DFT results

Compound & Space group & Case & Functional & Remark & Result \\
\hline
a-InGaZnO4 (cooling rate 270 K/ps) & - & Zn atom (bonded to 4 O; 4.00 Å from the defect) at an O vacancy holding one H (charge -1; as H on metal; the missing O was bonded to 1 In, 1 Ga and 2 Zn; nearest metals Ga at 1.9 Å, Zn at 2.4 Å, Zn at 2.5 Å, In at 2.9 Å and Ga at 3.4 Å) & DFT (r2SCAN) & not checked against measurements; a learned potential made the glass; it may ionize in a larger cell; metals trap two of the electrons, and in HSE06 such forms are almost never as stable as charge +1; without the cell's charged background, about 0.2 eV higher per unit of positive charge; with the core hole its sign may differ & initial-state contribution to the Zn 1s binding energy shift from the average over Zn atoms in the defect-free film -0.14 eV; Zn 1s binding energy shift without final-state effects, relative to the same atom in the absence of the defect 0.07 eV \\
amorphous In-Ga-Zn oxide (In:Ga:Zn = 1:3:2) & - & O atom (bonded to 2 Ga and 1 Zn; 3.75 Å from the defect) at interstitial H (charge -1; as a hydroxyl; nearest metals Zn at 2.6 Å, In at 2.6 Å, In at 2.7 Å, Ga at 3.0 Å and Ga at 3.1 Å) & DFT (r2SCAN) & not checked against measurements; a learned potential made the glass; metals trap two of the electrons, and in HSE06 such forms are almost never as stable as charge +1; without the cell's charged background, about 0.2 eV higher per unit of positive charge; with the core hole its sign may differ & initial-state contribution to the O 1s binding energy shift from the average over O atoms in the defect-free film -0.09 eV; O 1s binding energy shift without final-state effects, relative to the same atom in the absence of the defect 0.14 eV \\
one Bi atom on free-standing monolayer 1H-WS2 with one W vacancy & - & - & HSE06+rVV10 on r²SCAN+rVV10 geometries & not checked against measurements; a trap on the path costs more to leave; leaving the opening costs more & penetration barrier through the sheet from the landing site 1.42 eV \\
wurtzite Al0.75Sc0.25N doped with Hf (6.25% of cation sites), charge-compensated by cation vacancies (2.08% of cation sites) & - & (0001) layer biaxially strained by +1%, one Al32Sc12Hf3N48 quasirandom cell, no configurational averaging & r²SCAN+rVV10 & - & theoretical density 3.921 g/cm³; ω_eff,⊥ of the polar phonons (⊥ c) 600 cm-1; effective IR-active phonon frequency for E ∥ c 437 cm-1 \\
GeH(SiH3)(OH)-H + HO2⁻ reaction (Ge-H oxidation in water, cluster model of SiGe) & - & stepwise oxidation mechanism, 3 additional explicit waters, etchant concentration 1 mol/L & ωB97M-V/C-PCM//B3LYP-D4 & this method missed its lab check; the change with temperature is unreliable; probably too high, as this functional overestimates saddles with a long O-O bond; ωB97M-V's barriers for Ge and SiGe are far above those from measured etch rates & per-bond log10 TST rate (rate in s⁻¹) for 1 M etchant at T = 80 °C -5.1 \\
*CH3CHOH → *CH3CHO + *H over W(110) & - & - & RPBE//rev-vdW-DF2 & not checked against measurements & reaction energy E_rxn, non-interacting separate adsorbates -1.21 eV \\
the gas-phase dissociation MgCl(SH) → Mg(SH) + Cl & - & - & ωB97M-V//ωB97X-D3(BJ) & not checked against measurements & BDE at 0 K 4.83 eV \\
initially bare bixbyite Y2O3(111), after adsorbing 4.6 HCl per nm² & - & removal of one surface atom as YCl3(g), 1.94 nm² cell & RPBE//r²SCAN+rVV10 & not checked against measurements; a rebuilt layer, which a real surface needn't reach; an upper bound & energy of removal at the most favourable site found, using surface ligands where any are needed 3.74 eV \\
gas-phase negative ion formation via e⁻ + SiHFI2 → SiFI2⁻ + H & - & - & PBE0-D3(BJ)//ωB97X-D3(BJ) & not checked against measurements & 0 K thermochemical threshold energy 0.52 eV \\
Si_Sc substitutional defect at the Al3Sc(111)/Ru(0001) coincidence-lattice interface & - & 1 solute per 0.87 nm², 3:13 surface unit cell match, twist angle 16.1°, Ru strain 2.7% and 2.7% & RPBE & the same calculation in r2SCAN missed its lab check; an idealized interface, with no sites tried inside the Ru; the conductor would break within itself first & Δ(2γ_int) per solute atom in the Rice-Wang model, solute on the Ru fracture surface (negative = embrittling) 0.07 eV \\
monoclinic Al4Li9 & C2/m, monoclinic & crystal structure from r²SCAN, cell edges b, c, a in order of increasing length & r²SCAN + Boltzmann transport with a constant relaxation time & this method missed its lab check on Hall coefficients for a constant mean free path; a component's sign depends on the scattering that is assumed & direction-averaged ordinary low-field Hall coefficient RH at 295 K (negative for electrons) -0.254 ×10⁻¹⁰ m³/C \\
gaseous TaEtCl2 & - & name: dichloro(ethyl)tantalum & PBE0-D3(BJ)//ωB97X-D3(BJ) & the singlet is spin-contaminated, so the true gap may differ much; a ground state's spin is unsure & singlet–triplet splitting ΔEST (singlet minus triplet, no ZPE) 0.10 eV \\
HBr-dosed m-ZrO2(-111), initially clean, at an uptake of 0.8 HBr nm⁻² & - & in-plane supercell area: 1.33 nm2 & HSE06//r²SCAN+rVV10 & - & vacuum-level shift ΔE_vac from the unmodified surface, with the slab-interior potential as reference 0.18 eV \\
N + N system (two neutral atoms in free space) & - & most stable electronic state found & scalar-relativistic r²SCAN & - & energy of the second-lowest electron configuration found relative to the lowest at r = 0.05 Å 0.28 eV; energy of the second-lowest electron configuration found relative to the lowest at r = 0.07 Å 0.98 eV; energy of the second-lowest electron configuration found relative to the lowest at r = 0.125 Å 0.94 eV; energy of the second-lowest electron configuration found relative to the lowest at r = 0.15 Å 0.60 eV; energy of the second-lowest electron configuration found relative to the lowest at r = 0.2 Å 0.18 eV; energy of the second-lowest electron configuration found relative to the lowest at r = 0.25 Å 0.05 eV \\
aqueous-phase reaction between SiH2F(GeH3) and H2O forming SiH2F(OH) and GeH4 & - & pure water as a continuum only, non-dissociated solutes at 1 mol/L & DLPNO-CCSD(T)/CBS//B3LYP-D4 plus ωB97M-V/SMD solvation & checked against only a few measurements & Gibbs free energy of reaction at 25 °C -101.0 kJ mol⁻¹ \\
tetragonal P42/nmc ZrO2 with Ga substituting 6.25% of the cation sites and charge-compensating vacancies on 1.56% of the O sites & - & epitaxially strained to the (111) plane of the polar phase at +1% biaxial strain, in its own lowest-energy orientation, single Zr30Ga2O63 SQS & r²SCAN+rVV10 & not checked against measurements & shortest edge length of the pseudo-cubic unit cell 5.085 Å; second-longest pseudocubic lattice parameter 5.090 Å; pseudocubic long-axis length 5.222 Å \\
wurtzite GaN & P63mc & P on N's site, charge +1, spin 1/2, about C1 symmetry, nucleus: N with 4 Ga at 1.93 to 1.97 Å, 3.2 Å from the atom with the most spin & hybrid DFT (HSE06) & the sign means little, as η is near 1 & CQ(¹⁴N) 0.42 MHz; η_EFG 0.93 \\
perovskite-type SrTiO3 in which barium replaces 3 of the strontium atoms in 4 formula units & - & lowest arrangement found, (001) film clamped to the lattice of SrVO3, space group P4mm, pseudocubic axes a ≤ b & DFT (LDA) & not checked against measurements; functionals give different forms of the perovskite cell; for one orientation of the dopants; omits the quantum motion that keeps real SrTiO3 non-polar; includes local shifts around the defects & mean Ti polar displacement along the a axis 0.000 Å; average polar displacement of Ti along b 0.000 Å; average polar shift of Ti in the c direction 0.247 Å \\
the reaction SiH3SiH2* → SiH3* + SiH2* on Si-terminated C54-TiSi2(111) & - & - & harmonic transition-state theory on optB88-vdW//rev-vdW-DF2 & the same calculation in rev-vdW-DF2 missed its lab check on barriers & decadic logarithm of the forward rate coefficient in s⁻¹ at 200 °C 9.9; decadic logarithm of the forward rate coefficient in s⁻¹ at 300 °C 10.4; decadic logarithm of the forward rate coefficient in s⁻¹ at 400 °C 10.7; log10 of the reverse rate constant in s⁻¹ at 300 °C, per site at unit coverages 9.8 \\
tetragonal WSi2 & I4/mmm, tetragonal & C11b structure, (001)[110] shear, all other stress components relaxed & DFT-PBEsol & - & true shear stress τ at γ = 21% 34.6 GPa; true shear stress τ at γ = 24.5% 36.7 GPa; true shear stress τ at γ = 28% 37.3 GPa; true shear stress τ at γ = 29.8% 36.7 GPa; true shear stress τ at γ = 31.5% 35.7 GPa \\
gaseous Hf(CH2tBu)Cl3 & - & name: trichloro(neopentyl)hafnium & ωB97X-D3(BJ) & - & zero-point energy correction 4.152 eV \\
the reaction SiH2N(CH3)2* → SiHN(CH3)2* + H* on Si-terminated tetragonal MoSi2(112) & - & - & harmonic transition-state theory on optB88-vdW//rev-vdW-DF2 & the same calculation in rev-vdW-DF2 missed its lab check on barriers & decadic logarithm of the forward rate coefficient in s⁻¹ at 200 °C 6.0; decadic logarithm of the forward rate coefficient in s⁻¹ at 300 °C 7.3; decadic logarithm of the forward rate coefficient in s⁻¹ at 400 °C 8.2 \\
[Ir(OH)2(H2O)4]2+ in water & - & S = 1/2 state in an octahedral environment & B3LYP-D4/C-PCM with no outer waters & - & highest harmonic vibrational frequency 3768 cm-1 \\
gas-phase dissociative ionization e⁻ + In(C5Me5)Me → InMe⁺ + C5Me5 + 2 e⁻ & - & - & PBE0-D3(BJ)//ωB97X-D3(BJ) & not checked against measurements & 0 K thermochemical threshold energy 8.24 eV \\